Calculated properties

Within rev-vdW-DF2, a Ta dopant on a Hf site in HfPd₂Ag (P4/mmm) (on 1 of 8 sublattice sites) (remark: doubtful: it includes the strain energy of another functional's geometry) is found to have a substitutional energy of 1.7 eV.

Within DFT (PBEsol), a Ge dopant on a Sn site (site 1 of 2) in Ni₈AgCu₄Sn₃ (Pmmm) (on 1 of 6 sublattice sites) is found to have a substitutional energy of -0.3 eV.

A S dopant on a F site (site 3 of 3) in Ge₂SnF₈ (C2/m) (on 1 of 24 sublattice sites) was studied in r2SCAN+rVV10, where its substitutional energy equals 3.8 eV.

Within DFT-LDA, Mn substituting for Hg in montroydite (HgO) (Pnma) (1 in 16) (remark: doubtful: it includes the strain energy of another functional's geometry) is found to have a substitutional energy of -2.4 eV.

A Pt dopant on a Co site in Co₂CuAl₂ (R3̄m) (on 1 of 14 sublattice sites) was studied in SevenNet-0 (machine-learned potential), where its substitutional energy equals -1.5 eV.

A C dopant on a N site in Ta₃Zn₂N (P4₁32) (on 1 of 4 sublattice sites) was studied in DFT-LDA (remark: doubtful: it includes the strain energy of another functional's geometry), where its substitutional energy equals 2.1 eV.

Within HSE06 hybrid DFT, Sc substituting for Zn in Cu2ZnGeTe4 (I-4) (1 in 4) is found to have a substitutional energy of -0.7 eV.

S substituting for O (site 2 of 2) in K3YB2O6 (Pnnm) (1 in 24) was studied in r2SCAN meta-GGA, where its substitutional energy equals 3.3 eV.

Li substituting for Mg in antifluorite Mg2Ge (Fm-3m) (1 in 32) was studied in SevenNet-0 (machine-learned potential), where its substitutional energy equals -0.2 eV.

Within r2SCAN meta-GGA, Zr substituting for Pd in L12 Pd3Sn (Pm-3m) (1 in 24) (remark: doubtful) is found to have a substitutional energy of -0.5 eV.

Within r2SCAN+rVV10, a Fe dopant on a Ni site in Sc₃PdNi₂ (P4/mmm) (on 1 of 8 sublattice sites) is found to have a substitutional energy of 1.2 eV.

A Sb dopant on an As site in Sc₅As₄S (I4/m) (on 1 of 16 sublattice sites) was studied in r2SCAN+SOC (remark: doubtful: it includes the strain energy of another functional's geometry), where its substitutional energy equals 1.4 eV.

A Mg dopant on a Cu site in Cu₂HgSnS₂Te₂ (C2) (on 1 of 8 sublattice sites) was studied in HSE06 hybrid DFT, where its substitutional energy equals -0.9 eV.

An O dopant on a F site in cesium hexafluoroiodate(V) (R3̄) (on 1 of 18 sublattice sites) was studied in DFT (PBEsol), where its substitutional energy equals 2.5 eV.

A Cd dopant on a Co site in fluorite-type cobalt disilicide (Fm3̄m) (on 1 of 16 sublattice sites) was studied in BEEF-vdW, where its substitutional energy equals 4.0 eV.

Within rVV10, a Pt dopant on a Ta site (site 1 of 2) in 6R-tantalum(IV) selenide (on 1 of 8 sublattice sites) is found to have a substitutional energy of 1.7 eV.

A Ca dopant on a Ba site in BaZnGa (P6₃/mmc) (on 1 of 8 sublattice sites) was studied in DFT-LDA (remark: doubtful: it includes the strain energy of another functional's geometry), where its substitutional energy equals 0.0 eV.

A Rh dopant on a W site in monoclinic tungsten diphosphide (on 1 of 12 sublattice sites) was studied in rev-vdW-DF2 (remark: doubtful: it includes the strain energy of another functional's geometry), where its substitutional energy equals 0.4 eV.

Within r2SCAN meta-GGA, a Ti dopant on a Zr site in MgSc₂Zr (P4/mmm) (on 1 of 8 sublattice sites) is found to have a substitutional energy of 0.3 eV.

Within HSE06 hybrid DFT, a N dopant on an O site in Sr₂CuO₂Cl (R3̄m) (on 1 of 8 sublattice sites) (remark: doubtful: it includes the strain energy of another functional's geometry) is found to have a substitutional energy of 5.1 eV.

Within r2SCAN meta-GGA, a Cl dopant on a Te site (5-fold site) in Sc₃Te₄ (Cmmm) (on 1 of 16 sublattice sites) is found to have a substitutional energy of -0.1 eV.

A Mg dopant on an In site (site 3 of 4) in In₄Al₃As₂Sb₅ (Cm) (on 1 of 12 sublattice sites) was studied in r2SCAN meta-GGA, where its substitutional energy equals 0.1 eV.

A Nb dopant on a Mg site in wurtzite magnesium telluride (P6₃mc) (on 1 of 24 sublattice sites) was studied in DFT (PBEsol), where its substitutional energy equals 4.0 eV.

A Zr dopant on a Ti site in TiPd₂ (I4/mmm) (on 1 of 9 sublattice sites) was studied in r2SCAN meta-GGA, where its substitutional energy equals -0.3 eV.